First-principles data

- gas-phase dissociation Si(nBu)Cl2 → SiCl2 + nBu: B2GP-PLYP-D3(BJ)//ωB97X-D3(BJ) (remark: not checked against measurements) bond dissociation energy at 0 K 1.96 eV